* Ti replacing Hf in the Ti3AlC(001)/m-HfO2(001)/Ti3AlC(001) MIM stack, in m-HfO2, 8.4 Å from the outermost atomic plane of the electrode at interface 2, coordinated by 7 O, 7.5×10¹³ cm⁻²: r²SCAN (remark: one site in one model) charge state at the electrode's Fermi level -1 e, number of Bader electrons that the electrode gains from the defect -0.15, Bader charge of the Ti atom 2.05 e, length of the Ti atom's shortest bond, to O 2.010 Å
* F substituting for O in a stack of a-HfO2 and a-SiO2 between TiN(001) electrodes, with 1.7 extra O per nm², 7.5 Å from the electrode's outer plane at interface 1 (with the amorphous HfO2), in the amorphous HfO2, at a site bonded to 3 Hf, 8.6×10¹³ per cm²: HSE06 (remark: one site in one model) charge state at the electrode's Fermi level 1 e, number of Bader electrons that the electrode gains from the defect 0.44, length of the F atom's shortest bond, to Hf 2.110 Å, Bader charge of the F atom -0.82 e
* Ti on Hf's site in a stack of amorphous HfO2 between TiN(001) electrodes, in the a-HfO2 dielectric, 8.7 Å from the terminating plane of the electrode at interface 2, first shell of 6 O, density per area 8.6×10¹³ cm⁻²: HSE06 (remark: one site in one model) charge state at the electrode's Fermi level -1 e, number of Bader electrons that the electrode gains from the defect -0.44, length of the Ti atom's shortest bond, to O 1.940 Å, Bader charge of the Ti atom 2.10 e